{"formula": "tetragonal BaCuSeF", "sg": "P4/nmm", "xc": "PBEsol+U", "computed E_gap [eV]": 1.85, "measured": "band gap 3.0 eV (298 K, bulk sample, undoped)"}
{"formula": "monoclinic Ag2Ga2SeTe3", "sg": "C2", "xc": "hybrid DFT (HSE06)", "mass per unit volume [g cm⁻³]": 5.771, "average nearest-neighbor distance ⟨d_NN⟩ [Å]": 2.579, "unit-cell parameter a [Å]": 13.31, "lattice constant b [Å]": 6.335, "length of lattice vector c [Å]": 6.256, "lattice angle β of the conventional cell [°]": 117.0}
{"formula": "InB3N4", "sg": "P-4m2", "xc": "GFN1-xTB (tight binding)", "remark": "doubtful", "electron effective mass [mₑ]": 0.46}
{"formula": "orthorhombic K3RbCl4", "sg": "Cmmm", "xc": "DFT (r2SCAN)", "mass per unit volume [g cm⁻³]": 2.206, "average nearest-neighbor distance ⟨d_NN⟩ [Å]": 3.161, "unit-cell parameter a [Å]": 9.026, "lattice constant b [Å]": 12.76, "length of lattice vector c [Å]": 4.506, "Rb-site bond length averaged over the 6 nearest neighbours [Å]": 3.246, "measured": "K0.75Rb0.25Cl (alloy, rock salt, Fm-3m): density 2.218 g/cm³ (300 K, X-ray density)"}
{"formula": "tetragonal Cs3Au2Cl", "sg": "P4/mmm", "xc": "DD-RSH-CAM", "computed E_gap [eV]": 2.56}
{"formula": "Mg2Cd2SSe2Te", "sg": "Amm2", "xc": "DFT (r2SCAN)", "lowest optical-branch frequency at the BZ center (negative for an imaginary mode) [cm^-1]": 36.11, "average high-frequency dielectric constant": 5.315, "isotropically averaged refractive index n(λ → ∞)": 2.305}
{"formula": "monoclinic GeCO2Cl", "sg": "C2/m", "case": "same cell size and shape as PbCO2Cl", "xc": "DFT (r2SCAN)", "static dielectric constant κ": 6.6}
{"formula": "ZrV2N3", "sg": "P4/nmm", "case": "on the lattice of ZrTi2N3", "xc": "mBEEF", "density of states within about 0.4 eV of the Fermi energy [states/eV per atom]": 0.737}
{"formula": "hexagonal LiZnP", "sg": "P63mc", "xc": "hybrid DFT (HSE06)", "computed E_gap [eV]": 2.00, "measured": "LiZnP (half-Heusler, F-43m): band gap 2.04 eV"}
{"formula": "rhombohedral In8PAs6Sb", "sg": "R3m", "xc": "PBEsol0", "computed E_g (direct) [eV]": 0.170}
{"formula": "tetragonal Ta3Al2", "sg": "P4/mbm", "xc": "MS0", "density of states within about 0.2 eV of the Fermi energy [states/eV per atom]": 0.308}
{"formula": "tetragonal K2CsSbO4", "sg": "I-4", "xc": "r2SCAN+D3(BJ)", "electron effective mass [mₑ]": 0.48}